Simulation summary

slab model of the orthorhombic Pca21 Hf$_{0.5}$Zr$_{0.5}$O$_2$ (101) surface (free-standing, 8 cation layers), polar axis c, Hf and Zr in alternate planes, in-plane lattice relaxed, with areas as cut, with 1 × (OH⁻ added on the positive face and H⁺ added on the negative face) per 37 Å² cell by r2SCAN+rVV10 (remark: not checked against measurements) -> effective coordination number in cation layer 1 (counted from the polarization's positive face) 5.3, effective coordination number in cation layer 2 (counted from the polarization's positive face) 6.9, effective coordination number in cation layer 3 (counted from the polarization's positive face) 6.9, effective coordination number in cation layer 4 (counted from the polarization's positive face) 6.7, effective coordination number in cation layer 5 (counted from the polarization's positive face) 6.8, effective coordination number in cation layer 6 (counted from the polarization's positive face) 6.8
a free-standing (110) film of 8 cation layers cut from monoclinic (P21/c) ZrO2, with 4 H2O taken up on each face per 39 Å² cell by r2SCAN+rVV10 (remark: not checked against measurements) -> effective coordination number in cation layer 1 (counted from the surface, mean of both faces) 6.6, effective coordination number in cation layer 2 (counted from the surface, mean of both faces) 6.8, effective coordination number in cation layer 3 (counted from the surface, mean of both faces) 6.7, effective coordination number in cation layer 4 (counted from the surface, mean of both faces) 6.7
a free-standing (112) film of 8 cation layers cut from tetragonal (P42/nmc) HfO2, indexed on a 3.6 × 3.6 × 5.2 Å cell, with 1 NH3 taken up on each face per 36 Å² cell by r2SCAN+rVV10 (remark: not checked against measurements; it may have no barrier to the lower form; only metastable) -> effective coordination number in cation layer 1 (counted from the surface, mean of both faces) 5.7, effective coordination number in cation layer 2 (counted from the surface, mean of both faces) 6.15, effective coordination number in cation layer 3 (counted from the surface, mean of both faces) 7.0, effective coordination number in cation layer 4 (counted from the surface, mean of both faces) 6.35